{"compound": "gas-phase dissociation ScCp3 → ScCp2 + Cp", "method": "ωB97M-V//ωB97X-D3(BJ)", "remark": "not checked against measurements", "BDE(0 K) [eV]": 2.99}